{"formula": "pristine Ir(111)", "case": "surface Ir atom (bonded to 9 Ir, and to C of the adsorbate; 0.1 Å above the adsorbate-free surface's top heavy atom; one of 2 alike) beside intact adsorbed C2H2, adsorbed at a surface density of 0.98 × 10¹⁴ per cm²", "xc": "RPBE ΔSCF on r2SCAN+rVV10 geometries", "EB(Ir 4f7/2) (EF = 0, calibrated to one experimental line) [eV]": 60.60, "Ir 4f7/2 binding energy shift relative to the substrate peak [eV]": -0.21}